Calculated properties

a free-standing (011) film of 8 cation layers cut from polar orthorhombic (Pca21) Hf0.5Zr0.5O2, polar axis c, Hf and Zr in alternate planes, 1×2 cell, with 1 × (OH⁻ added on the positive face and H⁺ added on the negative face) per 75 Å² cell | r²SCAN+rVV10 (remark: not checked against measurements; includes the effect of the field from its faces' net charge) | excess stress per surface in the direction of the 5.25 Å cell edge (positive values tensile) -0.65 N/m | half the slab's total excess 2D stress perpendicular to the 5.25 Å lattice vector (tensile positive) 2.83 N/m | magnitude of the shear component of the excess stress per face along the 5.25 Å axis 0.98 N/m